{"formula": "freestanding (101)-oriented HfO₂ thin film 8 cation layers thick, cut from the ferroelectric orthorhombic Pca2_1 phase", "case": "1 by 2 cell, polar axis c, positive face gains 1 F⁻ and negative face has as many O swapped out for F per 73 Å² cell", "xc": "PBEsol on r2SCAN+rVV10 geometries", "remark": "not checked against measurements; includes the effect of the field from its faces' net charge", "surface excess energy per unit area, averaged over the top and bottom surfaces and referenced to the crystal and free HF and H₂O at 0 K [J/m2]": 1.463, "ΔE vs. bulk m-phase (P21/c) and free HF and H₂O at 0 K [meV per cation]": 475.5, "reaction energy per pair of surface charges added to the bare film, consuming HF and releasing H₂O (negative = favorable) [eV]": -4.603}
{"formula": "freestanding (111)-oriented Hf₀.₅Zr₀.₅O₂ thin film 5 cation layers thick, cut from the ferroelectric orthorhombic Pca2_1 phase", "case": "polar axis c, Hf and Zr in alternate planes, with 1 × (O²⁻ added on the positive face and O²⁻ taken off on the negative face) per 45 Å² cell", "xc": "one-shot HSE06 on r2SCAN+rVV10 orbitals and geometries", "remark": "not checked against measurements; includes the effect of the field from its faces' net charge; it may have no barrier to the lower form; only metastable", "slab energy in excess of the bulk crystal divided by the total area of both surfaces [J/m2]": 1.558, "energy with respect to the bulk monoclinic (P21/c) phase [meV per cation]": 507.5, "energy change relative to the bare film per pair of surface charges added (negative = favorable) [eV]": 1.489}
{"formula": "unsupported 4-cation-layer ZrO₂ (100) slab cleaved from the centrosymmetric orthorhombic Pbcn phase", "case": "indices in the a, b, c = 5.0, 5.6, 5.2 Å setting, adsorbate-free", "xc": "r2SCAN+rVV10", "remark": "not checked against measurements; the Pbcn crystal isn't quite a minimum; the film left that phase as it relaxed, and what it became depends on the search", "slab energy in excess of the bulk crystal divided by the total area of both surfaces [J/m2]": 1.726, "energy with respect to the bulk monoclinic (P21/c) phase [meV per cation]": 926.5, "magnitude of the vacuum-level offset between the two faces [eV]": 0.00}